First-principles data

Formula	System	Method	Remark	Result
atom of nitrogen adsorbed on OH- and H-functionalized Si(100)-2×1 (one of each on every dimer, OH groups aligned on the same side of the row)	coverage 0.85 per nm²	RPBE-D3//r²SCAN+rVV10	not checked against measurements; the gap nearly closes, so it's sensitive to the cell and method; a bond of the surface opens	adsorption energy, defined as E(adsorbate/surface) − E(surface) − E(free adsorbate) -4.92 eV; energy of adsorption from half an isolated N2 molecule 0.13 eV
CO/NiSi2(111) (Si-terminated)	-	r²SCAN+rVV10//rev-vdW-DF2	the same calculation in rev-vdW-DF2 missed its lab check	energy of adsorption (negative = exothermic) -0.31 eV; formation energy E_f with respect to gaseous CH4, H2O and H2 2.76 eV
iPrOH adsorbed on dried amorphous SiO2, with strained, exposed Si and 1.4 free OH per nm²	coverage 0.69 per nm², intact	RPBE-D3//r²SCAN+rVV10	the same calculation in r2SCAN+rVV10 missed its lab check; one small patch, and a learned potential made the glass; the surface is metastable, as it has a lower form; at best metastable, as a reacted form is lower in r2SCAN+rVV10	adsorption energy, defined as E(adsorbate/surface) − E(surface) − E(free adsorbate) -1.21 eV
O2 on the Mo/Si-terminated (110) surface of tetragonal MoSi2	-	RPBE//rev-vdW-DF2	the same calculation in rev-vdW-DF2 missed its lab check; some starts fell apart, so it may be short-lived	energy of adsorption (negative = exothermic) -2.09 eV; formation energy ΔEf with respect to gaseous H2O and H2 2.63 eV
CH2NH adsorbed on the Pt(111) surface	-	rev-vdW-DF2	this method missed its lab check	energy of adsorption (negative = exothermic) -1.57 eV; formation energy E_f with respect to gaseous CH4, NH3 and H2 0.84 eV
SiCl3CH3 adsorbed on Si-terminated HfSi(210) (axes b < c < a)	-	RPBE//rev-vdW-DF2	the same calculation in rev-vdW-DF2 missed its lab check	energy of adsorption (negative = exothermic) 0.13 eV; formation energy (gas-phase reference states: CH4, SiH4, HCl, H2) -1.83 eV
cyclo[CH2CH2CH2CH2CH2] adsorbed on Si-terminated ZrSi2(021) (axes c < a < b)	-	RPBE//rev-vdW-DF2	the same calculation in rev-vdW-DF2 missed its lab check	energy of adsorption (negative = exothermic) 0.25 eV; formation energy ΔEf with respect to gaseous CH4 and H2 4.35 eV
BuOH adsorbed on W(110), with half a layer of O in threefold hollows (2×1)	coverage 0.88 per nm², intact	r²SCAN+rVV10	not checked against measurements	adsorption energy, defined as E(adsorbate/surface) − E(surface) − E(free adsorbate) -1.20 eV
CO adsorbed on the clean GaN(10-10) surface	coverage 1.01 per nm², intact	ωB97M-V//r²SCAN+rVV10	not checked against measurements	adsorption energy, defined as E(adsorbate/surface) − E(surface) − E(free adsorbate) -0.25 eV
SiMe4 adsorbed on bare AlN(10-10)	coverage 1.08 per nm², intact	RPBE-D3//r²SCAN+rVV10	not checked against measurements; at best metastable, as a reacted form is lower in r2SCAN+rVV10	adsorption energy, defined as E(adsorbate/surface) − E(surface) − E(free adsorbate) -0.87 eV
H2/TaSi2(10-12) (Si-terminated)	-	rev-vdW-DF2	this method missed its lab check	energy of adsorption (negative = exothermic) -0.06 eV
Al(CH3)2Cl adsorbed on the Rh(211) surface	-	rev-vdW-DF2	this method missed its lab check; some starts fell apart, so it may be short-lived	energy of adsorption (negative = exothermic) -2.49 eV; formation energy referenced to solid Al and gas-phase CH4, HCl and H2 -2.35 eV
AlMe3 adsorbed on amorphous HfO2 with 6.7 OH per nm²	coverage 0.84 per nm², intact	rev-vdW-DF2//r²SCAN+rVV10	not checked against measurements; one small patch, and a learned potential made the glass; counts from the monomer, though the vapour can be largely dimers; a bond of the surface opens	adsorption energy, defined as E(adsorbate/surface) − E(surface) − E(free adsorbate) -1.45 eV
cyclo[C(CHCH2)CHCHCHCHCH] surface species on molybdenum (111)	-	RPBE//rev-vdW-DF2	the same calculation in rev-vdW-DF2 missed its lab check	energy of adsorption (negative = exothermic) -1.12 eV; formation energy ΔEf with respect to gaseous CH4 and H2 8.69 eV
adsorption of Pd(acac)2 on hydroxylated α-Al2O3(0001) carrying 15.3 bridging OH per nm²	coverage 0.73 per nm², intact	RPBE-D3//r²SCAN+rVV10	not checked against measurements	adsorption energy, defined as E(adsorbate/surface) − E(surface) − E(free adsorbate) -1.68 eV
TaCl5(ads) on TiN(111) with oxygen termination (1 ML, next nitrogen sites) and an H:O ratio of 1:3 in the terminating layer, H being bound to O	coverage 1.08 per nm², intact	vdW-DF2	not checked against measurements; an idealized termination; a bond of the surface opens	adsorption energy, defined as E(adsorbate/surface) − E(surface) − E(free adsorbate) -1.61 eV